Computed values

Within GGA-PBE, Au2PdPbO4 [I-4m2] is found to have a volume per atom of 15 Å3/atom.
Mg4TeSe3 [R3m] (-3% biaxial strain in the (0001) plane) was studied in r²SCAN, where its orientationally averaged effective hole mass (harmonic average) equals 0.488 mₑ.